r2SCAN meta-GGA run on amorphous InGaZnO4 with a low mass density of 5.53 g cm⁻³, 12 O atoms (those within 4 Å of the defect) at an O vacancy holding one H (charge -1; as H on metal; the missing O was bonded to 2 In, 1 Ga and 1 Zn; nearest metals Zn at 1.9 Å, Ga at 2.0 Å, In at 2.6 Å, In at 2.8 Å and Ga at 3.2 Å) (remark: not checked against measurements; a learned potential made the glass; metals trap two of the electrons, and in HSE06 such forms are almost never as stable as charge +1; without the cell's charged background, about 0.2 eV higher per unit of positive charge) finished: average initial-state O 1s core-level binding energy shift relative to the same atoms in the defect-free structure = 0.02 eV